Calculated properties

Ge (P63/mmc), hexagonal-diamond structure, in tension along [10-10], other stresses relaxed | DFT (r2SCAN) | length of the most stretched Ge–Ge bond at 12.5% tensile strain: 2.648 Å | length of the most stretched Ge–Ge bond at 15% tensile strain: 2.693 Å | length of the most stretched Ge–Ge bond at 17.5% tensile strain: 2.739 Å | length of the most stretched Ge–Ge bond at 20% tensile strain: 2.785 Å | length of the most stretched Ge–Ge bond at 22.5% tensile strain: 2.827 Å | length of the most stretched Ge–Ge bond at 25% tensile strain: 2.870 Å